In-Ga-Zn oxide (amorphous, 1:4:1 metal atomic ratio), O atom (bonded to 3 Ga; 2.38 Å from the defect) at an O vacancy (charge 0; the missing O was bonded to 3 Ga and 1 Zn; nearest metals Ga at 1.4 Å, Ga at 1.8 Å, Ga at 2.4 Å, Zn at 2.5 Å and Ga at 3.7 Å); r2SCAN meta-GGA (remark: not checked against measurements; a learned potential made the glass; with the core hole its sign may differ); initial-state oxygen 1s core-electron binding energy minus its mean value in the film without defects: 0.03 eV; ΔEB(O 1s, initial state) with respect to the same site in the defect-free cell: 0.16 eV
amorphous oxide of In and Zn in the atomic ratio 1:1, O atom (bonded to 2 In and 1 Zn; 3.00 Å from the defect) at interstitial H (charge -1; as H on metal; nearest metals In at 1.8 Å, In at 2.7 Å, Zn at 2.9 Å, In at 2.9 Å and Zn at 3.5 Å); r2SCAN meta-GGA (remark: not checked against measurements; a learned potential made the glass; the structure isn't a minimum in HSE06; usually not the lowest form at this charge; without the cell's charged background, about 0.2 eV higher per unit of positive charge; with the core hole its sign may differ); initial-state oxygen 1s core-electron binding energy minus its mean value in the film without defects: -0.25 eV; ΔEB(O 1s, initial state) with respect to the same site in the defect-free cell: 0.05 eV
In-Ga-Zn oxide (amorphous, 5:1:3 metal atomic ratio), O atom (bonded to 1 Ga and 2 Zn; 2.64 Å from the defect) at an O vacancy (charge +2; the missing O was bonded to 2 In and 2 Zn; nearest metals In at 2.3 Å, In at 2.5 Å, Zn at 2.5 Å, Zn at 2.7 Å and Zn at 2.8 Å); r2SCAN meta-GGA (remark: not checked against measurements; a learned potential made the glass; includes a lasting rearrangement of the glass; without the cell's charged background, about 0.2 eV higher per unit of positive charge; with the core hole its sign may differ); initial-state oxygen 1s core-electron binding energy minus its mean value in the film without defects: 0.49 eV; ΔEB(O 1s, initial state) with respect to the same site in the defect-free cell: 0.40 eV
amorphous oxide of In and Ga in the atomic ratio 2:1, O atom (bonded to 3 In; 2.75 Å from the defect) at an O vacancy (charge +2; the missing O was bonded to 4 In; nearest metals In at 2.2 Å, In at 2.3 Å, In at 2.3 Å, In at 2.5 Å and In at 3.6 Å); r2SCAN meta-GGA (remark: not checked against measurements; a learned potential made the glass; without the cell's charged background, about 0.2 eV higher per unit of positive charge; with the core hole its sign may differ); initial-state oxygen 1s core-electron binding energy minus its mean value in the film without defects: -0.03 eV; ΔEB(O 1s, initial state) with respect to the same site in the defect-free cell: 0.66 eV
amorphous oxide of Ga and Zn in the atomic ratio 1:1, O atom (bonded to 1 Ga and 3 Zn; 2.77 Å from the defect) at interstitial H (charge +1; as a hydroxyl; nearest metals Zn at 2.3 Å, Ga at 2.3 Å, Zn at 2.4 Å, Ga at 2.6 Å and Ga at 2.6 Å); r2SCAN meta-GGA (remark: not checked against measurements; a learned potential made the glass; without the cell's charged background, about 0.2 eV higher per unit of positive charge; with the core hole its sign may differ); initial-state oxygen 1s core-electron binding energy minus its mean value in the film without defects: 0.34 eV; ΔEB(O 1s, initial state) with respect to the same site in the defect-free cell: 0.13 eV
In-Ga-Zn oxide (amorphous, 2:3:1 metal atomic ratio), O atom (bonded to 3 Ga; 3.82 Å from the defect) at an O vacancy (charge +2; the missing O was bonded to 1 In, 1 Ga and 1 Zn; nearest metals Zn at 2.3 Å, In at 2.4 Å, Ga at 2.6 Å, In at 3.0 Å and In at 3.2 Å); r2SCAN meta-GGA (remark: not checked against measurements; a learned potential made the glass; includes a lasting rearrangement of the glass; without the cell's charged background, about 0.2 eV higher per unit of positive charge; with the core hole its sign may differ); initial-state oxygen 1s core-electron binding energy minus its mean value in the film without defects: -0.16 eV; ΔEB(O 1s, initial state) with respect to the same site in the defect-free cell: -0.68 eV
amorphous oxide of In and Ga in the atomic ratio 1:2, O atom (bonded to 3 In and 1 Ga; 3.40 Å from the defect) at interstitial H (charge +1; as a hydroxyl; nearest metals Ga at 2.3 Å, In at 2.6 Å, In at 2.6 Å, Ga at 2.7 Å and Ga at 2.7 Å); r2SCAN meta-GGA (remark: not checked against measurements; a learned potential made the glass; without the cell's charged background, about 0.2 eV higher per unit of positive charge; with the core hole its sign may differ); initial-state oxygen 1s core-electron binding energy minus its mean value in the film without defects: 0.33 eV; ΔEB(O 1s, initial state) with respect to the same site in the defect-free cell: 0.14 eV
amorphous Ga-Zn oxide (Ga:Zn = 1:2), O atom (bonded to 1 Ga and 3 Zn; 3.28 Å from the defect) at an O vacancy (charge +2; the missing O was bonded to 1 Ga and 3 Zn; nearest metals Ga at 2.1 Å, Zn at 2.3 Å, Zn at 2.4 Å, Zn at 2.5 Å and Zn at 3.2 Å); r2SCAN meta-GGA (remark: not checked against measurements; a learned potential made the glass; without the cell's charged background, about 0.2 eV higher per unit of positive charge; with the core hole its sign may differ); initial-state oxygen 1s core-electron binding energy minus its mean value in the film without defects: 0.42 eV; ΔEB(O 1s, initial state) with respect to the same site in the defect-free cell: 0.17 eV
amorphous oxide of In and Zn in the atomic ratio 1:2, O atom (bonded to 4 Zn; 3.85 Å from the defect) at two interstitial H from a split H2 (charge 0; as one H on metal and a hydroxyl; the metals nearest to either H are Zn at 1.6 Å, Zn at 2.4 Å, Zn at 2.4 Å, Zn at 2.5 Å and In at 2.6 Å); r2SCAN meta-GGA (remark: not checked against measurements; a learned potential made the glass; with the core hole its sign may differ); initial-state oxygen 1s core-electron binding energy minus its mean value in the film without defects: -0.17 eV; ΔEB(O 1s, initial state) with respect to the same site in the defect-free cell: 0.03 eV
amorphous oxide of Ga and Zn in the atomic ratio 5:1, O atom (bonded to 3 Ga; to 3 Ga and 1 Zn without the defect; 2.78 Å from the defect) at an O vacancy (charge 0; the missing O was bonded to 3 Ga and 1 Zn; nearest metals Ga at 1.6 Å, Ga at 1.8 Å, Ga at 2.1 Å, Zn at 2.7 Å and Ga at 3.5 Å); r2SCAN meta-GGA (remark: not checked against measurements; a learned potential made the glass; with the core hole its sign may differ); initial-state oxygen 1s core-electron binding energy minus its mean value in the film without defects: -0.20 eV; ΔEB(O 1s, initial state) with respect to the same site in the defect-free cell: -0.30 eV
In-Ga-Zn oxide (amorphous, 1:2:1 metal atomic ratio), O atom (bonded to 1 In and 2 Ga; 3.81 Å from the defect) at an O vacancy (charge +2; the missing O was bonded to 2 Ga and 1 Zn; nearest metals Zn at 2.1 Å, Ga at 2.3 Å, Ga at 2.9 Å, Ga at 3.0 Å and Zn at 3.7 Å); r2SCAN meta-GGA (remark: not checked against measurements; a learned potential made the glass; without the cell's charged background, about 0.2 eV higher per unit of positive charge; with the core hole its sign may differ); initial-state oxygen 1s core-electron binding energy minus its mean value in the film without defects: -0.48 eV; ΔEB(O 1s, initial state) with respect to the same site in the defect-free cell: -0.13 eV
amorphous oxide of In and Ga in the atomic ratio 3:1, O atom (bonded to 3 In and 1 Ga; 3.59 Å from the defect) at interstitial H (charge +1; as a hydroxyl; nearest metals In at 2.4 Å, In at 2.6 Å, In at 2.6 Å, In at 2.8 Å and In at 2.9 Å); r2SCAN meta-GGA (remark: not checked against measurements; a learned potential made the glass; without the cell's charged background, about 0.2 eV higher per unit of positive charge; with the core hole its sign may differ); initial-state oxygen 1s core-electron binding energy minus its mean value in the film without defects: 0.27 eV; ΔEB(O 1s, initial state) with respect to the same site in the defect-free cell: 0.25 eV
amorphous Ga-Zn oxide (Ga:Zn = 2:1), O atom (bonded to 1 Ga and 2 Zn; 2.41 Å from the defect) at an O vacancy (charge 0; the missing O was bonded to 2 Ga and 2 Zn; nearest metals Ga at 1.6 Å, Ga at 1.8 Å, Zn at 2.5 Å, Zn at 2.6 Å and Zn at 2.8 Å); r2SCAN meta-GGA (remark: not checked against measurements; a learned potential made the glass; with the core hole its sign may differ); initial-state oxygen 1s core-electron binding energy minus its mean value in the film without defects: 0.02 eV; ΔEB(O 1s, initial state) with respect to the same site in the defect-free cell: 0.46 eV
In-Ga-Zn oxide (amorphous, 2:1:3 metal atomic ratio), O atom (bonded to 1 In and 2 Ga; 2.74 Å from the defect) at an O vacancy holding one H (charge -1; as H on metal; the missing O was bonded to 1 In and 3 Zn; nearest metals Zn at 2.0 Å, Zn at 2.2 Å, In at 2.2 Å, Zn at 2.4 Å and Zn at 3.2 Å); r2SCAN meta-GGA (remark: not checked against measurements; a learned potential made the glass; it may ionize in a larger cell; metals trap two of the electrons, and in HSE06 such forms are almost never as stable as charge +1; without the cell's charged background, about 0.2 eV higher per unit of positive charge; with the core hole its sign may differ); initial-state oxygen 1s core-electron binding energy minus its mean value in the film without defects: 0.42 eV; ΔEB(O 1s, initial state) with respect to the same site in the defect-free cell: 0.15 eV
amorphous Ga2O3, O atom (bonded to 3 Ga; 2.96 Å from the defect) at interstitial H (charge -1; as H on metal; nearest metals Ga at 1.5 Å, Ga at 2.5 Å, Ga at 2.8 Å, Ga at 3.2 Å and Ga at 3.4 Å); r2SCAN meta-GGA (remark: not checked against measurements; a learned potential made the glass; usually not the lowest form at this charge; without the cell's charged background, about 0.2 eV higher per unit of positive charge; with the core hole its sign may differ); initial-state oxygen 1s core-electron binding energy minus its mean value in the film without defects: 0.45 eV; ΔEB(O 1s, initial state) with respect to the same site in the defect-free cell: 0.04 eV
In-Ga-Zn oxide (amorphous, 10:1:1 metal atomic ratio), O atom (bonded to 3 In; 3.06 Å from the defect) at interstitial H (charge -1; as a hydroxyl; nearest metals In at 2.7 Å, In at 2.8 Å, In at 2.8 Å, In at 3.0 Å and In at 3.0 Å); r2SCAN meta-GGA (remark: not checked against measurements; a learned potential made the glass; metals trap two of the electrons, and in HSE06 such forms are almost never as stable as charge +1; includes a lasting rearrangement of the glass; without the cell's charged background, about 0.2 eV higher per unit of positive charge; with the core hole its sign may differ); initial-state oxygen 1s core-electron binding energy minus its mean value in the film without defects: -0.39 eV; ΔEB(O 1s, initial state) with respect to the same site in the defect-free cell: 0.08 eV
amorphous oxide of In and Zn in the atomic ratio 5:1, O atom (bonded to 4 In; 2.77 Å from the defect) at interstitial H (charge -1; as H on metal; nearest metals In at 1.8 Å, In at 1.9 Å, In at 3.0 Å, In at 3.5 Å and Zn at 3.6 Å); r2SCAN meta-GGA (remark: not checked against measurements; a learned potential made the glass; usually not the lowest form at this charge; without the cell's charged background, about 0.2 eV higher per unit of positive charge; with the core hole its sign may differ); initial-state oxygen 1s core-electron binding energy minus its mean value in the film without defects: -0.38 eV; ΔEB(O 1s, initial state) with respect to the same site in the defect-free cell: -0.15 eV
amorphous oxide of In and Ga in the atomic ratio 1:5, O atom (bonded to 3 Ga; 3.69 Å from the defect) at an O vacancy (charge 0; the missing O was bonded to 1 In and 2 Ga; nearest metals Ga at 1.3 Å, Ga at 1.8 Å, In at 2.4 Å, Ga at 3.3 Å and Ga at 3.6 Å); r2SCAN meta-GGA (remark: not checked against measurements; a learned potential made the glass; with the core hole its sign may differ); initial-state oxygen 1s core-electron binding energy minus its mean value in the film without defects: 0.24 eV; ΔEB(O 1s, initial state) with respect to the same site in the defect-free cell: -0.03 eV
amorphous oxide of In and Ga in the atomic ratio 1:1, O atom (bonded to 2 In and 1 Ga; 2.70 Å from the defect) at an O vacancy (charge 0; the missing O was bonded to 3 In and 1 Ga; nearest metals Ga at 1.6 Å, In at 2.1 Å, In at 2.6 Å, In at 2.6 Å and Ga at 3.6 Å); r2SCAN meta-GGA (remark: not checked against measurements; a learned potential made the glass; with the core hole its sign may differ); initial-state oxygen 1s core-electron binding energy minus its mean value in the film without defects: 0.01 eV; ΔEB(O 1s, initial state) with respect to the same site in the defect-free cell: 0.27 eV
In-Ga-Zn oxide (amorphous, 5:1:6 metal atomic ratio), O atom (bonded to 3 In; 2.91 Å from the defect) at an O vacancy holding one H (charge -1; as H on metal; the missing O was bonded to 3 In and 1 Ga; nearest metals In at 2.2 Å, In at 2.6 Å, Ga at 2.7 Å, In at 2.8 Å and In at 3.3 Å); r2SCAN meta-GGA (remark: not checked against measurements; a learned potential made the glass; it may ionize in a larger cell; metals trap two of the electrons, and in HSE06 such forms are almost never as stable as charge +1; without the cell's charged background, about 0.2 eV higher per unit of positive charge; with the core hole its sign may differ); initial-state oxygen 1s core-electron binding energy minus its mean value in the film without defects: -0.73 eV; ΔEB(O 1s, initial state) with respect to the same site in the defect-free cell: -0.12 eV
amorphous oxide of In and Zn in the atomic ratio 2:1, O atom (bonded to 2 In and 1 Zn; 3.69 Å from the defect) at an O vacancy (charge 0; the missing O was bonded to 3 In; nearest metals In at 1.6 Å, In at 2.0 Å, In at 2.1 Å, Zn at 3.6 Å and Zn at 3.6 Å); r2SCAN meta-GGA (remark: not checked against measurements; a learned potential made the glass; with the core hole its sign may differ); initial-state oxygen 1s core-electron binding energy minus its mean value in the film without defects: -0.38 eV; ΔEB(O 1s, initial state) with respect to the same site in the defect-free cell: 0.06 eV
In-Ga-Zn oxide (amorphous, 3:2:1 metal atomic ratio), O vacancy (charge +2); r2SCAN meta-GGA (remark: not checked against measurements; a learned potential made the glass; without the cell's charged background, about 0.2 eV higher per unit of positive charge; with the core hole its sign may differ; some sites aren't minima in HSE06; some sites include a lasting rearrangement of the glass); ΔBE(O 1s) (initial state, with defect minus without for the same atoms, mean over O at r ≤ 4 Å from the defect, 36-site average): 0.16 eV; lowest of 36 per-site averages of the initial-state O 1s XPS binding energy shift for oxygen within 4 Å of the defect, with respect to the same atoms in its absence: -0.07 eV; initial-state ΔEB(O 1s) (mean for the defect's O neighbors within 4 Å, referenced to the same atoms in the defect-free cell, highest of 36 sites): 0.45 eV
In-Ga-Zn oxide (amorphous, 1:3:2 metal atomic ratio), O atom (bonded to 2 Ga and 1 Zn; 2.98 Å from the defect) at an O vacancy with one H 3.6 Å away (charge -1; as H on metal; the missing O was bonded to 1 Ga and 3 Zn; the metals nearest to the vacant site are Zn at 1.2 Å, Ga at 1.6 Å, Zn at 2.4 Å, Ga at 3.0 Å and Ga at 3.5 Å); r2SCAN meta-GGA (remark: not checked against measurements; a learned potential made the glass; metals trap two of the electrons, and in HSE06 such forms are almost never as stable as charge +1; without the cell's charged background, about 0.2 eV higher per unit of positive charge; with the core hole its sign may differ); initial-state oxygen 1s core-electron binding energy minus its mean value in the film without defects: -0.54 eV; ΔEB(O 1s, initial state) with respect to the same site in the defect-free cell: 0.07 eV
amorphous In2O3, O atom (bonded to 4 In; 3.35 Å from the defect) at interstitial H (charge -1; as a hydroxyl; nearest metals In at 2.5 Å, In at 2.6 Å, In at 2.8 Å, In at 2.8 Å and In at 3.0 Å); r2SCAN meta-GGA (remark: not checked against measurements; a learned potential made the glass; it may ionize in a larger cell; metals trap two of the electrons, and in HSE06 such forms are almost never as stable as charge +1; includes a lasting rearrangement of the glass; without the cell's charged background, about 0.2 eV higher per unit of positive charge; with the core hole its sign may differ); initial-state oxygen 1s core-electron binding energy minus its mean value in the film without defects: 0.01 eV; ΔEB(O 1s, initial state) with respect to the same site in the defect-free cell: -0.21 eV
amorphous oxide of Ga and Zn in the atomic ratio 1:5, O atom (bonded to 1 Ga and 2 Zn; 2.86 Å from the defect) at an O vacancy holding two H (charge +2; as one H on metal and a hydroxyl; the missing O was bonded to 4 Zn; nearest metals Zn at 1.9 Å, Zn at 1.9 Å, Zn at 2.3 Å, Zn at 2.9 Å and Zn at 3.1 Å); r2SCAN meta-GGA (remark: not checked against measurements; a learned potential made the glass; without the cell's charged background, about 0.2 eV higher per unit of positive charge; with the core hole its sign may differ); initial-state oxygen 1s core-electron binding energy minus its mean value in the film without defects: -0.04 eV; ΔEB(O 1s, initial state) with respect to the same site in the defect-free cell: 0.21 eV
In-Ga-Zn oxide (amorphous, 1:3:6 metal atomic ratio), O atom (bonded to 2 Ga and 2 Zn; 2.69 Å from the defect) at an O vacancy holding one H (charge -1; as H on metal; the missing O was bonded to 1 In, 1 Ga and 2 Zn; nearest metals Zn at 1.5 Å, Ga at 1.7 Å, Zn at 2.0 Å, In at 2.6 Å and Ga at 3.5 Å); r2SCAN meta-GGA (remark: not checked against measurements; a learned potential made the glass; metals trap two of the electrons, and in HSE06 such forms are almost never as stable as charge +1; without the cell's charged background, about 0.2 eV higher per unit of positive charge; with the core hole its sign may differ); initial-state oxygen 1s core-electron binding energy minus its mean value in the film without defects: 0.34 eV; ΔEB(O 1s, initial state) with respect to the same site in the defect-free cell: -0.18 eV
In-Ga-Zn oxide (amorphous, 2:1:2 metal atomic ratio), O atom (of a hydroxyl; neighbours Zn at 2.03 Å (which has 5 O), Zn at 2.20 Å (4 O), In at 2.28 Å (5 O); H at 0.968 Å; 0.97 Å from the defect) at interstitial H (charge +1; as a hydroxyl; nearest metals Zn at 2.5 Å, Zn at 2.6 Å, In at 2.8 Å, In at 2.8 Å and In at 3.2 Å); r2SCAN meta-GGA (remark: not checked against measurements; a learned potential made the glass; includes a lasting rearrangement of the glass; without the cell's charged background, about 0.2 eV higher per unit of positive charge; with the core hole its sign may differ); initial-state oxygen 1s core-electron binding energy minus its mean value in the film without defects: 0.55 eV; ΔEB(O 1s, initial state) with respect to the same site in the defect-free cell: 0.73 eV
amorphous oxide of In and Zn in the atomic ratio 1:5, O atom (bonded to 1 In and 3 Zn; 2.94 Å from the defect) at an O vacancy holding two H (charge 0; as two H on metals; the missing O was bonded to 4 Zn; nearest metals Zn at 1.7 Å, Zn at 2.0 Å, Zn at 2.1 Å, Zn at 2.6 Å and In at 3.1 Å); r2SCAN meta-GGA (remark: not checked against measurements; a learned potential made the glass; with the core hole its sign may differ); initial-state oxygen 1s core-electron binding energy minus its mean value in the film without defects: -0.17 eV; ΔEB(O 1s, initial state) with respect to the same site in the defect-free cell: 0.05 eV